{"compound": "full-Heusler Sr₂AuBi", "method": "r2SCAN", "ΔHf [eV per atom]": -0.98}
{"compound": "Ti2SiN", "space_group": "P63/mmc", "method": "LDA", "ΔHf [eV per atom]": -1.51}
{"compound": "rhombohedral MnHfCl₆", "space_group": "R-3, No. 148", "method": "LDA", "remark": "doubtful: it includes the strain energy of another functional's geometry", "ΔHf [eV per atom]": -1.61}
{"compound": "orthorhombic ScZr₃", "space_group": "Pmm2, No. 25", "method": "r2SCAN", "ΔHf [eV per atom]": -0.02}
{"compound": "monoclinic NaC₂Se₂", "space_group": "C2/m, No. 12", "method": "PBEsol+D3", "ΔHf [eV per atom]": 0.19}
{"compound": "monoclinic Ba₂CN₂BrI", "space_group": "Cm, No. 8", "method": "LDA", "remark": "doubtful: it includes the strain energy of another functional's geometry", "ΔHf [eV per atom]": -1.57}
{"compound": "tetragonal Ni₅PTe₂", "space_group": "I4/mmm, No. 139", "method": "HSE06", "remark": "doubtful: it includes the strain energy of another functional's geometry", "ΔHf [eV per atom]": -0.29}
{"compound": "monoclinic Cs₂PuBr₅Cl", "space_group": "Cm, No. 8", "method": "PBEsol", "ΔHf [eV per atom]": -1.82}
{"compound": "hexagonal RuNiP", "space_group": "P-62m, No. 189", "method": "PBEsol", "ΔHf [eV per atom]": -0.56}
{"compound": "CsNa2Au3Bi2", "space_group": "R-3m", "method": "LAK", "remark": "doubtful: it relaxed to a cell whose proportions differ from the given one's by over 8%", "ΔHf [eV per atom]": -0.40}
{"compound": "cubic TiMoNiAl", "space_group": "F-43m, No. 216", "method": "SOGGA11", "ΔHf [eV per atom]": -0.23}
{"compound": "monoclinic MoNb₂N₃", "space_group": "Cm, No. 8", "method": "RPA@r2SCAN", "ΔHf [eV per atom]": -0.93}
{"compound": "Ga2Al2N3Sb", "space_group": "C2", "method": "r2SCAN", "ΔHf [eV per atom]": -0.43}
{"compound": "tetragonal ScCu₂Si₂", "space_group": "I4/mmm, No. 139", "method": "LDA", "ΔHf [eV per atom]": -0.57}
{"compound": "rhombohedral BeCdZn₂Te₄", "space_group": "R3m, No. 160", "method": "r2SCAN", "ΔHf [eV per atom]": -0.49}
{"compound": "Ti4C5", "space_group": "I4/m", "method": "LDA", "ΔHf [eV per atom]": -0.04}
{"compound": "trigonal Mg₆Pd₂Al", "space_group": "P-3m1, No. 164", "method": "r2SCAN", "ΔHf [eV per atom]": -0.31}
{"compound": "orthorhombic ZrRuCuZn", "space_group": "Pmmm, No. 47", "method": "r2SCAN", "ΔHf [eV per atom]": -0.25}
{"compound": "tetragonal CsNa₂SbSe₄", "space_group": "I-42m, No. 121", "method": "PBEsol", "ΔHf [eV per atom]": -0.75}
{"compound": "monoclinic Pd₂SiGeS₆", "space_group": "Cm, No. 8", "method": "r2SCAN+rVV10", "ΔHf [eV per atom]": -0.60}
{"compound": "Zr5Ta", "space_group": "P-62m", "method": "HSE06", "ΔHf [eV per atom]": 0.10}
{"compound": "tetragonal TaRhNiLi", "space_group": "I-4m2, No. 119", "method": "r2SCAN", "ΔHf [eV per atom]": -0.29}
{"compound": "tetragonal Ti₂AlSn", "space_group": "I-4m2, No. 119", "method": "optPBE-vdW", "ΔHf [eV per atom]": -0.33}
{"compound": "orthorhombic LaNiAl₂", "space_group": "Cmcm, No. 63", "method": "HSE06", "ΔHf [eV per atom]": -0.65}
{"compound": "tetragonal Ag₂ZnCl₄", "space_group": "I-42m, No. 121", "method": "LDA", "remark": "doubtful: it relaxed to a cell whose proportions differ from the given one's by over 8%", "ΔHf [eV per atom]": -0.83}
{"compound": "NiCuTe", "space_group": "F-43m", "method": "r2SCAN", "ΔHf [eV per atom]": -0.07}
{"compound": "triclinic In₃BiSb₄O₁₂", "space_group": "P1, No. 1", "method": "r2SCAN", "ΔHf [eV per atom]": -1.45}
{"compound": "orthorhombic Pb₂ZnO₃", "space_group": "Immm, No. 71", "method": "LDA", "ΔHf [eV per atom]": -1.18}
{"compound": "tetragonal LiCa₂PO", "space_group": "P4/mmm, No. 123", "method": "r2SCAN+D3(BJ)", "ΔHf [eV per atom]": -2.00}
{"compound": "stannite Cu2HgGeS4", "space_group": "I-42m", "method": "GAM", "ΔHf [eV per atom]": -0.19}
{"compound": "Ti2Mo2GeSi", "space_group": "P4mm", "method": "HSE06", "ΔHf [eV per atom]": -0.49}
{"compound": "trigonal BaSrZn₂SiAl", "space_group": "P3m1, No. 156", "method": "HSE06", "ΔHf [eV per atom]": -0.29}